When Al₂Ga₂GeO₈(001) (space group C2/m) (22.9 Å film) is calculated with DFT-PBE, the electron affinity (EA) is 5.20 eV. We ran DFT-r2SCAN on a neutral Re vacancy (V_Re) (site 1 of 2) in HfRe₂ (space group P6₃/mmc) (36-atom cell) and found that its average displacement of first-nearest-neighbor atoms away from the defect site is -0.080 Å and its maximum host-atom displacement Δr_max is 0.080 Å. We ran DFT-r2SCAN on manganese diselenide(001) (space group Pa-3) (5.8 Å film) (remark: not the ground state) and found that its electron work function is 4.81 eV. We ran DFT-PBE on AlB₂P₃(11-20) (space group P3m1) (6.8 Å film) and found that its electron affinity (EA) is 4.68 eV. When a slab model of the (001) surface of lanthanum monoselenide (about 9 Å thick, with Gd for the outermost La) is calculated with DFT-PBE, the net magnetic moment μ is 2.28 μ_B/atom. We ran r2SCAN+D3(BJ) on Pb substituting for In (next to 1 In and 3 Te) in In3GaTe2Se2 (space group P3m1) (1 in 12) and found that its ΔE_sub is 1.29 eV. When a sheet of Hf4ZrSe10 (space group C2/m) (1 layer) is calculated with PBE+D3(BJ), the hole eff. mass (directional harmonic avg.) is 0.174 m0. When Bi₂LuPt₂Sc(11-20) (space group R3m) (4.7 Å film) is calculated with DFT-PBE (remark: doubtful: the gap is so narrow that the bands may be crossed or inverted), the theoretical minimum direct energy gap is 0.037 eV. Measurements on Ni (Fm-3m) find a saturation moment per atom of 0.6 μB (bulk). We ran DFT-PBE on fcc nickel and found that its net magnetic moment μ is 0.65 μ_B/atom. When InN₂Sc (space group Pmmn) is calculated with PET-OMAD-S (machine-learned potential), the formation energy is -0.94 eV per atom. We ran DFT-PBE on Au substituting for Ni in alpha-NiS (space group P63/mmc) (16.7% Au) and found that its density of states within about 0.4 eV of the Fermi energy is 0.732 states/eV per atom. We ran DFT-PBEsol on C₃MoSi₂(010) (space group Imm2) (9.6 Å film) and found that its electron work function is 5.24 eV. When a slab model of the (110) surface of zirconium disilicide (about 7 Å thick) is calculated with DFT-PBE, the theoretical E_gap is 0.00 eV. When BiGa₂Sb (space group R3m) is calculated with DFT-PBE, the theoretical E_gap is 0.00 eV. When AgAlCo(110) (space group I4mm) (10.2 Å film) is calculated with DFT-PBEsol, the nearest-neighbor distance averaged over all atoms is 2.450 Å, the distance between the top and bottom atomic planes of the slab is 8.329 Å and the minimum interatomic distance is 2.281 Å. When V substituting for Ti (site 1 of 2) in LiTi3S6 (space group P-3m1) (1 in 12) is calculated with DFT-r2SCAN, the density of states within about 0.4 eV of the Fermi energy is 0.326 states/eV per atom, the degree of spin polarisation around EF is 21.30 %, the total spin moment ms of the cell is 2.785 Bohr magnetons and the maximum local spin moment is 1.723 Bohr magnetons.